{"compound": "TlTaSe3", "space_group": "Pnma", "system": "(001) facet, t_film = 22.1 Å", "method": "r²SCAN+D3(BJ)-ATM", "surface energy γ [J m-2]": 0.25}
{"compound": "Hf5IrNi2", "space_group": "Fmmm", "system": "neutral B interstitial (B_{i}), cell size N_atoms = 32", "method": "DFT-PBEsol", "density of states N(E) averaged over approximately EF ± 0.4 eV [states/eV per atom]": 0.913}